DFT results

- FeLiRb$_{2}$F$_{6}$ (Fm$\bar{3}$m, #225): DFT (r2SCAN) bulk modulus 50 GPa
- SrGe2O5 (Pnma): DFT (r2SCAN) bulk modulus 42 GPa
- Hf$_{2}$O (P$\bar{3}$1m, #162): DFT-PBEsol bulk modulus 186 GPa
- ordered CuMgHg$_{1.5}$Cd$_{0.5}$GaTe$_{5}$ (C2, #5): DFT (r2SCAN) bulk modulus 44 GPa
- NaSrMgGaSe4 (I-4): DFT (r2SCAN) bulk modulus 37 GPa
- AlTcSi (P4/nmm, #129): DFT (r2SCAN) bulk modulus 205 GPa
- NiGeSe (P213): DFT (r2SCAN) bulk modulus 112 GPa
- Al$_{6}$NbZr (P4/mmm, #123): DFT (r2SCAN) bulk modulus 122 GPa